## Si(100)-(2×1), with one Cl on each dimer atom, reaction Cl* + MoO2Cl2 → MoO2Cl3* (bound by one of its O in the place of that Cl), 1.18 nm² cell
r²SCAN+rVV10 results
length of the new Mo-Cl bond in the product: 2.36 Å
length of the new O-Si bond in the product: 1.65 Å